First-principles data

At the hybrid DFT (HSE06) level, a (010)-oriented monoclinic Al₇BN₈ surface (Cm) (terminated by N over Al₄N₂, from the bulk band edges) shows an ionization potential of 6.14 eV.
At the DFT (r2SCAN) level, the (112) surface of Ca2ScRh4As3 (P-4m2) (ending in As over Rh) shows a tensile surface stress averaged over directions of 1.6 N/m.